DFT results

- bixbyite In2O3 [Ia-3], Zn on In's site, on the In site with 6 O neighbours at a mean 2.19 Å, net spin 2 μB at charge +1 and 1 μB at charge 0: HSE06 + one-dimensional multiphonon theory (remark: the same atoms are lower as another defect; the host also self-traps holes; such values missed their lab check badly, and real capture can be far faster) direct MPE hole capture cross section at 300 K (initial charge 0) 2.5e-15 cm², direct MPE hole capture cross section at 150 K (initial charge 0) 3.8e-15 cm², direct MPE hole capture cross section at 450 K (initial charge 0) 1.9e-15 cm², direct multiphonon hole capture coefficient at 300 K for the defect in charge state 0 1.3e-08 cm³/s, thermal activation energy of σp near 300 K, hole capture by the defect in charge state 0 -0.02 eV
- zincblende GaP [F-43m, #216], Nb_Ga defect, net magnetization 2 μB (q = 0), 1 μB (q = -1): r2SCAN + one-dimensional multiphonon theory with HSE06 coupling (remark: the spin is unsure; such values missed their lab check badly, and real capture can be far faster) direct multiphonon-emission cross section for conduction-band electron capture at 300 K, q = 0 1.1e-15 cm²
- anatase TiO2 [I41/amd, #141], Co_Ti defect, overall spin moment 3 μB when the defect charge is +2, 2 μB when it is +1, metastable arrangement when it is +2: DD-r2SCAN + one-dimensional multiphonon theory with HSE06 coupling (remark: the same atoms are lower as another defect; the host also self-traps holes; from an extrapolated curve; such values missed their lab check badly, and real capture can be far faster) direct MPE hole capture cross section at 300 K (initial charge +1) 9.4e-16 cm²
- diamond-cubic Ge, Pd_Ge defect, net magnetization 0 μB (q = 0), 1 μB (q = -1): HSE06 + one-dimensional multiphonon theory (remark: the spin is unsure; the carrier changes its orbital on the way; from an extrapolated curve; other routes probably dominate; such values missed their lab check badly, and real capture can be far faster) direct multiphonon-emission cross section for conduction-band electron capture at 300 K, q = 0 3.9e-19 cm², direct multiphonon-emission cross section for conduction-band electron capture at 150 K, q = 0 2.1e-21 cm², direct multiphonon-emission cross section for conduction-band electron capture at 450 K, q = 0 3.7e-18 cm², Cn (300 K, direct multiphonon capture, defect charge q = 0 before capture) 9.8e-12 cm³/s, Ea of the electron capture cross section around 300 K, defect initially in charge state 0 0.17 eV
- wurtzite GaN [P63mc, #186], Li_Ga–Mg_Ga, net magnetization 1 μB (q = -2), 0 μB (q = -3): HISS + one-dimensional multiphonon theory with HSE06 coupling (remark: the pair isn't bound at some charges; from an extrapolated curve; other routes probably dominate; such values missed their lab check badly, and real capture can be far faster) direct MPE hole capture cross section at 300 K (initial charge -3) 1.6e-21 cm²
- β-Si3N4 [P63/m, #176], Mg_Si–H_i, net magnetization 1 μB (q = -2), 0 μB (q = -3): DD-r2SCAN + one-dimensional multiphonon theory with HSE06 coupling (remark: one charge is never the lowest (negative U); it has rearranged away from the named sites; the pair isn't bound at some charges; one vibration describes it poorly; the repulsion is overstated; depends on where the coupling is taken; such values missed their lab check badly, and real capture can be far faster) direct multiphonon-emission cross section for conduction-band electron capture at 300 K, q = -2 3.1e-22 cm²
- β-Ga2O3, N_O–V_Ga, CN(Ga site) = 4 O at 1.84 Å on average, CN(O site) = 3 Ga at 1.87 Å on average, total moment 2 μ_B in the 0 charge state and 1 μ_B in the -1 charge state: HSE06 + one-dimensional multiphonon theory (remark: one charge is never the lowest (negative U); such values missed their lab check badly, and real capture can be far faster) direct multiphonon-emission cross section for conduction-band electron capture at 300 K, q = 0 5e-16 cm², direct multiphonon-emission cross section for conduction-band electron capture at 150 K, q = 0 6.7e-16 cm², direct multiphonon-emission cross section for conduction-band electron capture at 450 K, q = 0 4e-16 cm², Cn (300 K, direct multiphonon capture, defect charge q = 0 before capture) 1.1e-08 cm³/s, Ea of the electron capture cross section around 300 K, defect initially in charge state 0 -0.01 eV
- C-type Y2O3, Sb_Y defect, Y site surrounded by 6 O atoms averaging 2.28 Å away, m_tot(q = -3) = 1 μB, m_tot(q = -4) = 0 μB: HISS + one-dimensional multiphonon theory with HSE06 coupling (remark: it has rearranged away from the named sites; one charge is never the lowest (negative U); the same atoms are lower as another defect; the repulsion is overstated; such values missed their lab check badly, and real capture can be far faster) direct multiphonon-emission cross section for conduction-band electron capture at 300 K, q = -3 1.8e-20 cm²